Compound & Symmetry & System & Functional & Workfunction [eV] \\
\hline
Au6Cd8Al & R-3 & (10-10) surface & DFT (r2SCAN) & 4.38 \\